First-principles data

## methyl-functionalized amorphous SiO₂ (model of SiOCH) with 2.8 Si-CH₃/nm² and 1.4 OH/nm², reaction Ru(chd)(CO)3 → Ru(chd)(CO)2* + CO (Ru(chd)(CO)3 = tricarbonyl(1,3-cyclohexadiene)ruthenium) at a full inhibitor layer of (dimethylamino)trimethylsilane (bound by SiMe3(NMe2) + H* → SiC3H9* + C2H7N; 0.7 per nm²), 1.45 nm² surface unit cell, gas-phase pressure of 10 Pa
transition-state theory on optB88-vdW//r²SCAN+rVV10 results
remark: not checked against measurements; a product has no bond to the surface, and might desorb; one patch of a glass that a learned potential made; the slab may have a lower form; with estimated vibrations
log10 of the site-normalised net rate (s⁻¹) at 150 °C, parallel reactions not considered: -12.6
log10 of the site-normalised net rate (s⁻¹) at 250 °C, parallel reactions not considered: -10.3
log10 of the site-normalised net rate (s⁻¹) at 350 °C, parallel reactions not considered: -8.8